{"compound": "antimony trifluoride", "space_group": "Ama2, No. 40", "method": "HSE06+D3", "net magnetic moment [μB per atom]": 0.00}
{"compound": "NbRbB6O12", "space_group": "R-3c, No. 167", "system": "gap: G0W0", "method": "the Bethe-Salpeter equation (on r2SCAN's bands)", "binding energy of the lowest singlet exciton by the Bethe-Salpeter equation [eV]": 1.997, "height of the first bright exciton above the lowest singlet [meV]": 308, "separation of the lowest singlet from the first that isn't dark [meV]": 0.000, "total oscillator strength of the first bright exciton [per nm³]": 0.17, "best-polarised oscillator strength of the first bright exciton [per nm³]": 0.3, "height of the lowest singlet exciton above the lowest triplet [meV]": 361.0}